DFT results

r2SCAN+rVV10 gives monoclinic Ag4MnO3S (No. 6) a volume of 14 Å³/atom.